Relaxed structures from a DFT study of the reaction PH3(g) → PH2* + H* (dissociative adsorption; PH2 goes to the Al rest atom and H to the Al adatom) at an adatom and the nearest rest atom (bare Al and bare Al) on clean AlN(0001)-2×2 with Al adatoms

They can include metastable forms, forms that only their symmetry keeps from distorting, and reference structures, such as a clean host or a free molecule. Many lattices were held, and may come from another functional. Learned potentials proposed many of the starting structures, and made any amorphous part.

A slab (51 Al, 3 B, 9 F, 12 H, 48 N and 1 P atoms), relaxed in r2SCAN+rVV10 with the first 45 atoms held:
124
Lattice="10.7519 0 0 -5.3759 9.3114 0 0 0 27.5" pbc="T T F"
F 3.006 1.156 6
F 8.248 2.026 6
F -0.502 3.026 6
F -2.37 4.259 6
F 2.872 5.129 6
F 4.874 6.13 6
F 3.006 7.363 6
F -2.504 8.233 6
F -0.502 9.234 6
B 3.584 0 6.457
B -1.792 3.104 6.457
B 3.584 6.208 6.457
H 8.96 0 6.987
H 0.896 1.552 6.987
H 6.272 1.552 6.987
H 3.584 3.104 6.987
H 0.896 4.656 6.987
H 6.272 4.656 6.987
H -1.792 6.208 6.987
H -4.48 7.76 6.987
H 0.896 7.76 6.987
N 3.584 0 7.997
N 8.96 0 7.997
N 0.896 1.552 7.997
N 6.272 1.552 7.997
N -1.792 3.104 7.997
N 3.584 3.104 7.997
N 0.896 4.656 7.997
N 6.272 4.656 7.997
N -1.792 6.208 7.997
N 3.584 6.208 7.997
N -4.48 7.76 7.997
N 0.896 7.76 7.997
Al 1.792 0 8.585
Al 7.168 0 8.585
Al -0.896 1.552 8.585
Al 4.48 1.552 8.585
Al 1.792 3.104 8.585
Al 7.168 3.104 8.585
Al -0.896 4.656 8.585
Al 4.48 4.656 8.585
Al -3.584 6.208 8.585
Al 1.792 6.208 8.585
Al -0.896 7.76 8.585
Al 4.48 7.76 8.585
N 1.781 0.004 10.465
N -0.892 1.546 10.468
N 4.485 1.558 10.475
N 1.789 3.1 10.458
N 7.162 3.108 10.471
N 4.49 4.648 10.47
N -0.895 4.658 10.471
N 1.783 6.21 10.47
N 7.164 6.205 10.465
N -0.886 7.754 10.472
N 4.481 7.771 10.471
N 1.794 9.309 10.465
Al 8.963 0.009 11.104
Al 0.889 1.552 11.104
Al 6.282 1.554 11.085
Al 3.578 3.108 11.086
Al 8.96 3.095 11.086
Al 0.897 4.653 11.087
Al 6.274 4.651 11.108
Al -1.791 6.207 11.082
Al 3.585 6.206 11.065
Al -4.481 7.766 11.087
Al 0.901 7.76 11.103
Al -1.8 9.308 11.067
N 3.586 6.2 12.943
N 8.958 0.016 12.984
N 0.885 1.555 12.987
N 6.293 1.553 12.958
N 3.569 3.11 12.957
N 8.957 3.089 12.976
N 0.9 4.649 12.956
N 6.279 4.653 13.013
N -1.794 6.213 12.951
N -4.479 7.766 12.958
N 0.908 7.764 13.006
N -1.807 9.304 12.952
Al 4.487 1.555 13.515
Al 1.772 0.007 13.602
Al 7.181 0.022 13.614
Al 1.78 3.1 13.617
Al 7.182 3.085 13.613
Al -0.898 4.653 13.561
Al 4.461 4.653 13.581
Al -3.574 6.235 13.578
Al 1.808 6.181 13.572
Al -0.907 7.757 13.559
Al 4.475 7.757 13.564
Al -0.89 1.555 13.658
N 4.504 1.542 15.344
N -0.914 4.667 15.391
N 4.466 7.753 15.395
N 1.784 0.008 15.493
N 7.159 0.016 15.539
N 1.777 3.107 15.492
N 7.153 3.09 15.546
N 4.474 4.643 15.479
N -3.574 6.246 15.471
N 1.81 6.176 15.467
N -0.894 7.768 15.462
N -0.892 1.556 15.566
Al 6.276 4.693 15.899
Al 0.911 7.724 15.9
Al 3.591 0.036 15.954
Al 3.579 3.066 16.118
Al 0.863 4.648 16.14
Al -1.785 6.205 16.142
Al 6.236 7.775 16.148
Al 0.92 1.562 16.231
Al 6.198 1.553 16.173
Al -1.771 3.138 16.193
Al 3.598 6.209 16.155
Al 3.606 9.285 16.19
H 3.782 0.112 17.586
Al -0.9 4.735 17.965
Al 4.48 7.712 17.975
Al 4.196 1.725 18.184
P 1.773 1.635 18.61
H 1.425 2.928 19.052
H 0.984 0.873 19.523
